First-principles data

rev-vdW-DF2 run on stack of MoS2, MoS2 and WS2 (bottom to top) in AbA BaB CbC stacking, atomic planes listed from the bottom, A/B/C for anions, layers strained to share one in-plane unit cell (remark: not checked against measurements) finished: theoretical band-gap energy = 1.1 eV